Calculated properties

compound  symmetry  method  density of states within about 0.2 eV of the Fermi level [states/eV per atom]
In2Au3Sb5  R3m  WC  0.584